r2SCAN predicts that an O atom (bonded to 2 In and 1 Ga; 2.53 Å from the defect) at an O vacancy (charge +2; the missing O was bonded to 1 Ga and 2 Zn; nearest metals Zn at 2.0 Å, Zn at 2.0 Å, Ga at 2.6 Å, Ga at 2.9 Å and In at 3.7 Å) in amorphous InGaZnO4 (remark: such values missed their lab check; a learned potential made the glass; includes a lasting rearrangement of the glass) has a ¹⁷O quadrupolar coupling constant C_Q of 4.57 MHz and a η_Q of 0.17. LAK on r2SCAN geometries gives an O atom (bonded to 1 In and 3 Zn; 3.81 Å from the defect) at an O vacancy holding one H (charge -1; as H on metal; the missing O was bonded to 2 In and 2 Zn; nearest metals In at 2.2 Å, In at 2.2 Å, Zn at 2.5 Å, Zn at 2.9 Å and Zn at 3.0 Å) in a-In–Ga–Zn–O with cation ratio In:Ga:Zn = 2:1:2 (remark: such values missed their lab check; a learned potential made the glass; it may ionize in a larger cell; metals trap two of the electrons, and in HSE06 such forms are almost never as stable as charge +1; includes a lasting rearrangement of the glass) a ¹⁷O quadrupolar coupling constant C_Q of 1.36 MHz. HSE06 on r2SCAN geometries gives an O atom (bonded to 2 In and 2 Zn; 3.12 Å from the defect) at interstitial H (charge +1; as a hydroxyl; nearest metals In at 2.5 Å, In at 2.7 Å, Zn at 2.8 Å, In at 2.9 Å and In at 3.0 Å) in a-In–Ga–Zn–O with cation ratio In:Ga:Zn = 5:1:3 (remark: such values missed their lab check; a learned potential made the glass; the sign means little, as η is near 1) a ¹⁷O quadrupolar coupling constant C_Q of 3.33 MHz. HSE06 on r2SCAN geometries predicts that an O atom (bonded to 2 Ga and 1 Zn; 2.97 Å from the defect) at an O vacancy holding one H (charge +1; as H on metal; the missing O was bonded to 2 Ga and 1 Zn; nearest metals Ga at 1.8 Å, Zn at 2.2 Å, Ga at 2.8 Å, Ga at 3.1 Å and Ga at 3.3 Å) in amorphous Ga-Zn oxide (Ga:Zn = 2:1) (remark: such values missed their lab check; a learned potential made the glass) has a ¹⁷O quadrupolar coupling constant C_Q of 4.33 MHz. HSE06 on r2SCAN geometries predicts that an O atom (bonded to 4 In at 2.17 to 2.33 Å) in amorphous In-Ga-Zn oxide (In:Ga:Zn = 4:1:1) (defect-free, quenched sample 1) (remark: such values missed their lab check; a learned potential made the glass) has a ¹⁷O quadrupolar coupling constant C_Q of 2.51 MHz. LAK on r2SCAN geometries predicts that an O atom (bonded to 4 Zn; 3.55 Å from the defect) at an O vacancy holding one H (charge +1; as H on metal; the missing O was bonded to 1 In and 3 Zn; nearest metals Zn at 1.9 Å, Zn at 2.0 Å, In at 2.3 Å, Zn at 2.4 Å and Zn at 3.1 Å) in a-InZnO (In:Zn = 1:3) (remark: such values missed their lab check; a learned potential made the glass) has a ¹⁷O quadrupolar coupling constant C_Q of 0.97 MHz. r2SCAN predicts that an O atom (bonded to 3 In; to 4 In without the defect; 3.50 Å from the defect) at an O vacancy (charge +2; the missing O was bonded to 2 In and 1 Ga; nearest metals In at 2.4 Å, In at 2.5 Å, Ga at 3.0 Å, In at 3.2 Å and Ga at 3.4 Å) in a-InGaO (In:Ga = 3:1) (remark: such values missed their lab check; a learned potential made the glass) has a ¹⁷O quadrupolar coupling constant C_Q of 2.78 MHz and a η_Q of 0.38. LAK on r2SCAN geometries predicts that an O atom (bonded to 3 In and 1 Ga; 3.28 Å from the defect) at an O vacancy holding one H (charge -1; as H on metal; the missing O was bonded to 3 In and 1 Zn; nearest metals Zn at 1.9 Å, In at 2.2 Å, In at 2.6 Å, In at 3.1 Å and Zn at 3.7 Å) in a-In–Ga–Zn–O with cation ratio In:Ga:Zn = 1:1:2 (remark: such values missed their lab check; a learned potential made the glass; metals trap two of the electrons, and in HSE06 such forms are almost never as stable as charge +1; includes a lasting rearrangement of the glass) has a ¹⁷O quadrupolar coupling constant C_Q of 1.13 MHz.